According to DD-r2SCANH, Ge substituting for Si (site 1 of 2) in SiS2 (C2) (1 in 16) has a calculated largest gap near EF of 4.009 eV and a calculated ε(lowest unoccupied) − ε(highest occupied) of 4.009 eV. According to MS-B86bl, a neutral vacancy on the copper sublattice (next to 3 Co and 9 Cu) in trigonal intermetallic CoNiCu2 (P3m1) (36-atom cell, chemical potentials of the pure elements) (remark: doubtful: it includes the strain energy of another functional's geometry) has a ΔEf of 1.25 eV. According to BEEF-vdW, the (11-20) face of rhombohedral Cd4MgS2Te3 (R3m) (8.8 Å thick layer) has a calculated lowest direct band-gap energy E_dir of 1.538 eV. According to r2SCAN+SOC, the (111) face of cubic intermetallic Pt3In8Ga (Pm-3m) (7.4 Å thick layer) has a workfunction of 4.24 eV. At the r2SCAN level, a silicon dopant on a phosphorus site (next to 2 Al and 2 B) in monoclinic Al3GaB2P6 (C2) (substitution level 1/18) shows a unit-cell edge length a of 5.092 angstrom, a lattice parameter b of 16.12 angstrom, a unit-cell parameter c of 5.094 angstrom, an average nearest-neighbor distance at the 4-coordinate dopant site of 2.269 angstrom and a relative change in volume per atom of 0.285 %. At the LDA level, a film with its surfaces parallel to the (110) planes of intermetallic Pd2AuZn (thickness ≈ 9 Å, Ag substituted for the outermost Au) shows a density of states within about 0.2 eV of the Fermi energy of 0.263 states/eV per atom. According to r2SCAN, a neutral vacancy on the molybdenum sublattice (site 2 of 3) in rhombohedral intermetallic WMo7 (R-3m) (molybdenum-rich, 32 atoms/cell) has a ΔEf of 3.13 eV. According to mBEEF, tetragonal intermetallic YCu4Al2 (I4/mmm) has a density of states within about 0.4 eV of the Fermi energy of 0.349 states/eV per atom. According to r2SCAN, the (110) face of monoclinic strontium pyrophosphate (Sr2P2O7) (C2/m) (11.4 Å thick layer) has an E_surf of 0.51 J/m2. According to HSE06, the (010) face of monoclinic scandium bismuth sulfide (ScBiS2) (C2/c) (7.3 Å thick layer) (remark: doubtful: it includes the strain energy of another functional's geometry) has an E_surf of 0.48 J/m2. According to r2SCAN, the (100) face of tetragonal intermetallic Ti2Ni (I4/mcm) (11.9 Å thick layer) has a density of states within about 0.2 eV of the Fermi energy of 1.457 states/eV per atom. At the BEEF-vdW level, monoclinic ZrCaAs2O8 (C2/m) (remark: doubtful) shows a harmonic average of the effective mass of holes over crystal directions of 2.627 m_0. At the r2SCAN level, a neutral vacancy on the cobalt sublattice in tetragonal lanthanum cobalt arsenide (LaCoAs2) (I4/mmm) (cell size N_atoms = 32) (remark: doubtful: the cells may differ in a second way, such as a distortion that only some of them made, so their differences needn't come from the stated change) shows a density of states within about 0.4 eV of the Fermi energy of 0.558 states/eV per atom. According to r2SCAN+D3(BJ), a two-dimensional crystal of monoclinic Pd2GeO6 (C2/m) (2L) has an E_vac − E_VBM of 8.24 eV. According to PBEsol, neutral antisite aluminum on the barium sublattice (14-fold site) in hexagonal intermetallic Ba4SrGaAl5 (P-6m2) (cell size N_atoms = 44) has a density of states within about 0.4 eV of the Fermi energy of 0.652 states/eV per atom. According to HSE06, the (001) surface of Mg2YPd (Cmcm) (16.5 Å film) has a calculated bandgap energy of 0.00 eV. According to r2SCAN, a lithium dopant on a zinc site (next to 4 Co and 8 Zn) in tetragonal intermetallic MnCoZn2 (P4mm) (substitution level 1/16) has a unit-cell edge length a of 3.703 angstrom, a unit-cell parameter c of 7.542 angstrom, an average nearest-neighbor distance at the 12-coordinate dopant site of 2.639 angstrom and a relative change in volume per atom of -0.098 %. At the r2SCAN+SOC level, the (010) face of monoclinic intermetallic Sc2AgGa2 (C2/m) (8.5 Å thick layer) (remark: doubtful: it includes the strain energy of another functional's geometry) shows an E_surf of 1.51 J/m2. At the PBEsol level, a film with its surfaces parallel to the (0001) planes of intermetallic Ti2VMo2 (around 14 Å in thickness, indices relative to the ordered structure's axes, outermost Ti exchanged for Hf) shows a density of states within about 0.2 eV of the Fermi energy of 1.147 states/eV per atom. According to LDA, a germanium dopant on an indium site in wolframite-type indium vanadate (substitution level 1/4) (remark: doubtful: it includes the strain energy of another functional's geometry) has an energy of substitution of 0.93 eV. According to r2SCAN, the (10-10) face of trigonal intermetallic Rh2Pd7 (P-31m) (16.3 Å thick layer) has a density of states within about 0.2 eV of the Fermi energy of 1.923 states/eV per atom. According to HSE06+D3(BJ), a sheet of TaSnSe4 (C2/m) (3 layers) (remark: doubtful) has a workfunction of 5.32 eV. At the PBEsol+DMFT level, a nickel dopant on a platinum site in A15 PtNb3 (Pm-3n) (12.5% Ni-doped) shows a largest paramagnetic-state d-shell local moment at long times of 0.161 Bohr magnetons and a maximum instantaneous local moment of a d shell of 1.740 Bohr magnetons. At the r2SCAN level, the (11-20) face of trigonal vanadium cobalt nickel silicide (V3CoNi2Si3) (P3m1) (3.7 Å thick layer) (remark: doubtful) shows an E_surf of 1.82 J/m2.